formula & symmetry & theory & calculated band-gap energy [eV] & experiment \\
\hline
monoclinic CuInS₂ (copper indium disulfide) & C2/m, #12 & LDA (VWN) & 0.0 & CuInS2 (chalcopyrite, I-42d): band gap 1.55 eV \\